| compound | symmetry | system | functional | remark | result |
|---|---|---|---|---|---|
| As4GaIn3 | P-4m2, #115 | +1.5% (110) biaxial strain | PET-OMAD-S (machine-learned potential) | - | E_strain 2.524 meV per atom; average in-plane stress (tensile positive) 1.016 GPa |
| CuMo4RuW2 | Pmmm, #47 | - | DFT-HSE06 | doubtful: it includes the strain energy of another functional's geometry | E_form 0.21 eV/atom |
| Cd2Mg2S3Se | R3m, #160 | - | DD-r2SCANH | - | computed VBM–CBM gap 3.49 eV |
| Sr2CuO3 (distrontium cuprate) | Immm, #71 | uniaxially strained by -2% along [001] | DFT-r2SCAN | without LO-TO splitting | ω_max(Γ) 525 1/cm |
| As4GeMn2Si | I-4, #82 | - | DFT-PBEsol | not the ground state | cell volume per atom 22.1 Å^3/atom |
| AlIn5P4Sb2 | P3m1, #156 | uniaxially strained by -0.75% along [1-100] | DFT-PBEsol | without LO-TO splitting | ω_max(Γ) 405 1/cm |
| AlFrS2 | C2/c, #15 | - | DFT-PBEsol | - | cell volume per atom 31.1 Å^3/atom |
| Ir6TiW | P4/mmm, #123 | - | DFT-PBEsol | without LO-TO splitting | ω_max(Γ) 233 1/cm |
| CrPb4 | Im-3m, #229 | - | DFT-HSE06 | not the ground state | density of electronic states g(E) within roughly 0.2 eV on either side of the Fermi level 0.491 states/eV per atom; spin polarisation near the Fermi level 27.81 %; largest atomic spin magnetic moment 3.975 Bohr magnetons |
| Be2CuAlTe4 | I-42m | - | DFT-PBEsol | - | ΘD (elastic) 280.6 K |
| AgAu2Cu2 | C2/c, #15 | +1.5% (001) biaxial strain | HSE03 | - | computed VBM–CBM gap 0.00 eV |
| Sc3ZnGa3Ge2 | P-62m | - | DFT-PBEsol | - | cell volume per atom 17.2 Å^3/atom |